TiTaNb2 (P4/mmm); r2SCAN; resistivity–mean free path product along the worst axis 5.46 ×10⁻¹⁶ Ω m²
Zr2RuPt5 (Pbam); r2SCAN; resistivity–mean free path product along the worst axis 17.0 ×10⁻¹⁶ Ω m²
CaLaP (I4/mmm); r2SCAN+rVV10; resistivity–mean free path product along the worst axis 342 ×10⁻¹⁶ Ω m²
ordered ScGa0.5Al1.5 (Pmm2); r2SCAN; resistivity–mean free path product along the worst axis 24.5 ×10⁻¹⁶ Ω m²
YPt6B2 (P6/mmm); r2SCAN; resistivity–mean free path product along the worst axis 15.5 ×10⁻¹⁶ Ω m²
Sr2Mg2Zn3 (C2/m); r2SCAN; resistivity–mean free path product along the worst axis 26.9 ×10⁻¹⁶ Ω m²
Co2Pd5Pt4 (P2/m); r2SCAN; resistivity–mean free path product along the worst axis 17.2 ×10⁻¹⁶ Ω m²; current spin polarisation P 28 %
LiSr6Tl (I4/mmm); r2SCAN; resistivity–mean free path product along the worst axis 470 ×10⁻¹⁶ Ω m²
La11Pt4Ga9 (Cmmm); r2SCAN; resistivity–mean free path product along the worst axis 84.4 ×10⁻¹⁶ Ω m²
MnAg2Zn4 (Cmmm); r2SCAN; resistivity–mean free path product along the worst axis 11.3 ×10⁻¹⁶ Ω m²; current spin polarisation P 41 %
Ba2IrGaN (P4/mmm); r2SCAN+rVV10; resistivity–mean free path product along the worst axis 28.3 ×10⁻¹⁶ Ω m²
K3(CO3)2 (Pnnm); r2SCAN; resistivity–mean free path product along the worst axis 262 ×10⁻¹⁶ Ω m²; current spin polarisation P -100 %
Pa6C5H (C2/m); r2SCAN; resistivity–mean free path product along the worst axis 12.7 ×10⁻¹⁶ Ω m²
ZrV4Mo5 (P4/mmm); r2SCAN; resistivity–mean free path product along the worst axis 14.6 ×10⁻¹⁶ Ω m²
AgCoMnCl6 (P-31c); r2SCAN+U; resistivity–mean free path product along the worst axis 110 ×10⁻¹⁶ Ω m²; current spin polarisation P 100 %
YSc2Se4 (Cmcm); r2SCAN; resistivity–mean free path product along the worst axis 69.4 ×10⁻¹⁶ Ω m²